First-principles data

compound & space group & case & theory & conduction band minimum below the vacuum level [eV] \\
\hline
(111)-oriented Pb$_3$SnTe$_4$ surface & P4/mmm & SnTe termination above PbTe, from the bulk band edges & HSE06 & 3.72 \\
(10$\bar{1}$4)-oriented SbTe$_2$Tl surface & R$\bar{3}$m & Te termination above TlSb, from the bulk band edges & HSE06 & 4.10 \\
(110)-oriented C$_4$H$_7$InO$_5$ surface & Cmcm & H termination above 2 H, C, CH, HO$_2$ and C, from the bulk band edges & r²SCAN+rVV10 & 1.32 \\
MgCr2S4 & Fd-3m & (100) surface, ending in half a plane of Mg over 2 S, from the bulk band edges & r2SCAN & 4.37 \\
(010)-oriented F$_4$FeZn surface & Cmmm & F termination above ZnFeF$_2$, from the bulk band edges & r²SCAN+U & 3.52 \\
Mg7NiO8 & P4/mmm & (100) surface, ending in Mg4O4 over Mg3NiO4, from the bulk band edges & HSE06 & 0.35 \\
(001)-oriented β-O$_9$P$_2$Zr$_2$ surface & - & O termination above P, from the bulk band edges & r2SCAN & 5.31 \\
(10$\bar{1}$2)-oriented GaN$_5$Sr$_6$ surface & P6$_3$/mcm & Sr termination above N, from the bulk band edges & r2SCAN & 1.70 \\
(110)-oriented HfO$_6$Si$_2$ surface & C2/c & O termination above HfO, from the bulk band edges & r2SCAN & 1.26 \\
MgTe & P42/mnm & (110) surface, ending in half a plane of Mg2Te2 over Mg, from the bulk band edges & HSE06 & 3.36 \\
(100)-oriented ScSrTe$_4$Y surface & P2/m & half a layer of Sc termination above Te, from the bulk band edges & r²SCAN+rVV10 & 3.47 \\
(10$\bar{1}$1)-oriented AsLaOZn surface & R$\bar{3}$m & Zn termination above As and O, from the bulk band edges & HSE06 & 2.40 \\